Q: What does DFT (PBE) give for LuTaO4 [P1]?
A: The formation energy is -3.1 eV/atom.

Q: What does vdW-DF give for PbZn4Se5 [I4/mmm] (at 6 GPa)?
A: The calculated band gap is 0.0 eV.